Simulation summary

| Compound | Symmetry | Theory | Result |
|---|---|---|---|
| C$_{38}$H$_{20}$N$_{4}$O$_{2}$ | P-1 | r2SCAN+rVV10 | electron effective mass 5.50 m₀ |
| beta-copper pyrophosphate | C2/m | r2SCAN+U | average Bader volume of Cu 10.0 Å3; average Bader volume of P 2.7 Å3; average Bader volume of O 13.6 Å3 |
| Fe$_{3}$PdP$_{2}$ | Pmc2$_{1}$ | DFT-HSE06 | computed energy gap 0.0 eV |
| C$_{11}$H$_{10}$ClCuN$_{3}$O$_{2}$ | P-1 | DFT-HSE06 | computed minimum direct band gap 3.03 eV |